Compound  Symmetry  Case  Method  Remark  Result
CoNiCl6  P-31m  uniaxially strained by +1% along [0001]  rev-vdW-DF2  -  magnetization M 0.12 μB per atom
Al6MoO12  R-3  -  r²SCAN  -  shear modulus (VRH average) 123.1 GPa; VRH Young's modulus 315.2 GPa; elastic modulus C11 403.5 GPa; elastic modulus C12 139.9 GPa; elastic modulus C13 174.8 GPa
Ti2Co3Al2  R3m  -  vdW-DF-cx  doubtful  magnetization M 0.08 μB per atom
PbHgS2  I-42d  -  SCAN  doubtful: it includes the strain energy of another functional's geometry  formation energy from the elements -0.28 eV per atom